Simulation summary

At the vdW-DF-cx level, RbKAgSb [Ama2] shows a formation enthalpy of -0.43 eV per atom.
At the PET-OMAD-S+D3(BJ) (machine-learned potential) level, CdZn3S2Te2 [R3m] shows a formation enthalpy of -0.47 eV per atom.